{"compound": "bare rutile TiO2(110)", "system": "ordered monolayer of the carboxylic acid C13H23F3O2 (R-COOH → RCOO* + H*, R = 12,12,12-trifluorododecyl, H* on a surface anion), 2.61 molecules per nm², 1 per cell", "method": "rev-vdW-DF2", "remark": "sensitive to the slab's thickness", "number of gauche bonds in the tails [per cell]": 0, "mean number of bonds to the surface [per molecule]": 2, "mean bond length from the molecule's O to the surface's Ti [Å]": 2.07}
{"compound": "bare Pt(111)", "system": "ordered monolayer of the carboxylic acid C11H5F17O2 (R-COOH → RCOO* + ½ H2, R = 1H,1H,2H,2H-perfluorodecyl), 2.5 molecules per nm², 1 per cell", "method": "rev-vdW-DF2", "number of gauche bonds in the tails [per cell]": 0, "mean number of bonds to the surface [per molecule]": 2, "mean bond length from the molecule's O to the surface's Pt [Å]": 2.12}
{"compound": "bare tetragonal SrTiO3(001), TiO2-ended", "system": "ordered monolayer of the amine C10H6F17N (R-NH2 → RNH2*, R = 1H,1H,2H,2H-perfluorodecyl), 1.65 molecules per nm², 1 per cell", "method": "rev-vdW-DF2", "number of gauche bonds in the tails [per cell]": 1, "mean number of bonds to the surface [per molecule]": 1, "bond length from the molecule's N to the surface's Ti [Å]": 2.24}
{"compound": "hydroxyl-terminated α-Al2O3(1-102) (4.1 terminal + 4.1 bridging OH per nm²)", "system": "ordered monolayer of the aminosilane C14H16F17NSi (O-H* + R-SiMe2(NMe2) → O-SiMe2R* + HNMe2, R = 1H,1H,2H,2H-perfluorodecyl), 2.05 molecules per nm², 1 per cell", "method": "rev-vdW-DF2", "number of gauche bonds in the tails [per cell]": 0, "mean number of bonds to the surface [per molecule]": 1, "bond length from the molecule's Si to the surface's O [Å]": 1.65}
{"compound": "bare CoSi2(111), ending in a Si-Co-Si trilayer", "system": "ordered monolayer of the carboxylic acid C9H18O2 (R-COOH → RCOO* + ½ H2, R = octyl), 5.47 molecules per nm², 2 per cell", "method": "rev-vdW-DF2", "remark": "includes a rearrangement of the surface", "number of gauche bonds in the tails [per cell]": 0, "mean number of bonds to the surface [per molecule]": 2, "mean bond length from the molecule's O to the surface's Si [Å]": 1.85, "bond length from the molecule's O to the surface's Co [Å]": 1.98}
{"compound": "adsorbate-free rutile-type SnO2(110)", "system": "ordered monolayer of the carboxylic acid C13H26O2 (R-COOH → RCOO* + H*, R = dodecyl, H* on a surface anion), 3.11 molecules per nm², 2 per cell", "method": "rev-vdW-DF2", "remark": "sensitive to the slab's thickness", "number of gauche bonds in the tails [per cell]": 0, "mean number of bonds to the surface [per molecule]": 1.5, "mean bond length from the molecule's O to the surface's Sn [Å]": 2.16}
{"compound": "Si(111), with one H on each top Si atom", "system": "ordered monolayer of the alkene C13H24 (Si-H* + R-CH=CH2 → Si-CH2CH2R*, R = undec-10-enyl), 5.21 molecules per nm², 2 per cell", "method": "rev-vdW-DF2", "number of gauche bonds in the tails [per cell]": 0, "mean number of bonds to the surface [per molecule]": 1, "mean bond length from the molecule's C to the surface's Si [Å]": 1.92}
{"compound": "bare hexagonal La2O3(0001)", "system": "ordered monolayer of the phosphonic acid C12H27O3P (R-PO(OH)2 → RPO3H* + H*, R = dodecyl, H* on a surface anion), 2.99 molecules per nm², 2 per cell", "method": "rev-vdW-DF2", "remark": "protons moved, so the layer isn't quite the equation's product; includes a rearrangement of the surface", "number of gauche bonds in the tails [per cell]": 0, "mean number of bonds to the surface [per molecule]": 7, "mean bond length from the molecule's O to the surface's La [Å]": 2.71}
{"compound": "unmodified GaN (10-10) surface", "system": "ordered monolayer of the phosphonic acid C12H24F3O3P (R-PO(OH)2 → RPO3H* + H*, R = 12,12,12-trifluorododecyl, H* on a surface anion), 4.06 molecules per nm², 2 per cell", "method": "rev-vdW-DF2", "remark": "protons moved, so the layer isn't quite the equation's product", "number of gauche bonds in the tails [per cell]": 0, "mean number of bonds to the surface [per molecule]": 1.5, "mean bond length from the molecule's O to the surface's Ga [Å]": 1.86}
{"compound": "bare ZrN(100)", "system": "ordered monolayer of the carboxylic acid C9H18O2 (R-COOH → RCOO* + ½ H2, R = octyl), 3.18 molecules per nm², 1 per cell", "method": "rev-vdW-DF2", "number of gauche bonds in the tails [per cell]": 0, "mean number of bonds to the surface [per molecule]": 2, "mean bond length from the molecule's O to the surface's Zr [Å]": 2.21}
{"compound": "bare NiAl(110)", "system": "ordered monolayer of the carboxylic acid C19H38O2 (R-COOH → RCOO* + ½ H2, R = octadecyl), 4.33 molecules per nm², 1 per cell", "method": "rev-vdW-DF2", "number of gauche bonds in the tails [per cell]": 0, "mean number of bonds to the surface [per molecule]": 2, "mean bond length from the molecule's O to the surface's Al [Å]": 1.90}